DFT results

HfTi7C2N2 [Pmm2], neutral N-on-C antisite (site 1 of 2), 36-atom cell by r²SCAN+SOC -> average DOS within approximately ±0.4 eV of the Fermi level 0.520 states/eV per atom
Hf5MnFe4 [P4/mmm], (101) surface, 12.2 Å film by GGA-PBEsol -> total magnetic moment per atom 0.28 μB per atom
SrCuBi [P6₃/mmc, no. 194], (112̄0) surface, d_slab = 6.9 Å by HSE12 -> calculated E_gap 0.74 eV
ordered In₀.₃₇₅Ga₀.₆₂₅As [Fmm2, no. 42], neutral In vacancy defect (VIn) (site 1 of 2), simulation box of 32 atoms by r²SCAN -> calculated widest DOS gap near the Fermi level EF 0.439 eV, calculated energy gap between occupied and unoccupied states 0.000 eV
TaWMoSi₆ [I4mm, no. 107], (110) surface, d_slab = 9.1 Å by MS-B86bl -> vacuum work function 4.10 eV
In4Ga3P6As [R3m], Ge substituting for Ga (site 1 of 3), 1 in 9 by DFT-LDA (remark: doubtful: it includes the strain energy of another functional's geometry) -> ΔE_sub 1.15 eV
LiGeBiTe₃ [P3m1, no. 156], neutral Li vacancy defect (VLi), 24 atoms per supercell, pure elements as reference by r²SCAN -> ΔEf 2.01 eV
ordered Sc₀.₂In₀.₄Al₀.₄N [Imm2, no. 44], substitutional Pb impurity at the Al site (PbAl), 1 out of 10 by PET-OMat-S (machine-learned potential) -> ΔE_sub 4.56 eV